DFT results

crystal  space group  system  method  remark  result
ordered Ge0.5Si0.5O2  No. 46  -  r2SCAN  -  theoretical band gap 4.66 eV
rock salt InSb  -  +1% strain along [111], no Poisson relaxation  PBEsol  doubtful: the k-mesh, or the interpolation on it, may be too coarse  electronic DOS in a window of about ±0.2 eV centered on the Fermi energy 0.625 states/eV per atom; average electron speed at the Fermi level 10.01 10⁵ m/s